Simulation summary

We ran r2SCAN on ordered Ta$_{1.5}$Nb$_{0.5}$O$_{5}$ in Cm (+0.8% (001) biaxial strain) and found that its E(ε) − E(0) is 2.736 meV atom⁻¹ and its mean in-plane stress (negative in compression) is 4.134 GPa.
We ran SevenNet-0 (machine-learned potential) on Ni2In3 in P-3m1 (-1.5% uniaxial strain along [11-20]) and found that its E(ε) − E(0) is 0.679 meV atom⁻¹ and its uniaxial normal stress (compression negative) is -0.771 GPa.
When K2GeF6 in P-3m1 (+2.4% biaxial strain in the (0001) plane, other dimensions held) is calculated with MACE-MPA-0 (machine-learned potential), the E(ε) − E(0) is 3.075 meV atom⁻¹ and the mean in-plane stress (negative in compression) is 1.263 GPa.
We ran PET-OMat-S (machine-learned potential) on Y$_{3}$Ge$_{7}$ in Cmmm (+1.2% (001) biaxial strain) and found that its E(ε) − E(0) is 2.253 meV atom⁻¹ and its mean in-plane stress (negative in compression) is 1.406 GPa.
We ran r2SCAN on Ba$_{2}$RhPdSn$_{4}$ in Amm2 ((100) biaxial strain, ε$_{∥}$ = +3%, ε$_{⊥}$ = 0) and found that its E(ε) − E(0) is 16.42 meV atom⁻¹ and its mean in-plane stress (negative in compression) is 3.132 GPa.
When Ba$_{6}$ZrO$_{8}$ in Fm$\bar{3}$m (shear strain of +4.5% between the [110] and [001] directions) is calculated with r2SCAN, the E(ε) − E(0) is 5.342 meV atom⁻¹ and the shear stress component is 1.817 GPa.
When FeCo$_{3}$Ni$_{4}$ in Immm (+0.8% (100) biaxial strain) is calculated with EAM (force field), the E(ε) − E(0) is 0.746 meV atom⁻¹ and the mean in-plane stress (negative in compression) is 1.182 GPa.
When MgCd$_{2}$Hg$_{2}$Se$_{5}$ in I$\bar{4}$m2 (-0.8% (001) biaxial strain) is calculated with r2SCAN, the E(ε) − E(0) is 0.518 meV atom⁻¹ and the mean in-plane stress (negative in compression) is -0.328 GPa.
We ran EAM (force field) on Ti$_{4}$NiAg in P4/mmm (+2% (110) biaxial strain) and found that its E(ε) − E(0) is 4.848 meV atom⁻¹ and its mean in-plane stress (negative in compression) is 2.211 GPa.
We ran r2SCAN on Pb3CdSeTe3 in Cm (+3% biaxial strain in the (001) plane) and found that its E(ε) − E(0) is 11.76 meV atom⁻¹ and its mean in-plane stress (negative in compression) is 0.806 GPa.
We ran PET-OMAD-S (machine-learned potential) on Ti$_{4}$Mn$_{2}$Rh$_{4}$Au$_{2}$Al$_{3}$Ga in Fmm2 (+3% uniaxial strain parallel to [010]) and found that its E(ε) − E(0) is 7.426 meV atom⁻¹ and its uniaxial normal stress (compression negative) is 5.813 GPa.
We ran MACE-MPA-0 (machine-learned potential) on W3Mo4 in Fmm2 (-1.6% uniaxial strain along [001]) and found that its E(ε) − E(0) is 4.435 meV atom⁻¹ and its uniaxial normal stress (compression negative) is -5.642 GPa.